DFT-r2SCAN run on Nb4InSiC2 (space group P-6m2) finished: a = 3.205 Å, lattice constant c = 13.38 Å
DFT-r2SCAN run on SnGe₃ (space group Cm), Si substitutional on Ge (site 4 of 12), 1/36 substitution finished: a = 7.236 Å, b = 4.178 Å, lattice constant c = 27.41 Å, doped-site bond distance d_avg, averaged over the 4 nearest neighbours = 2.465 Å, lattice volume change on a per-atom basis = -0.313 %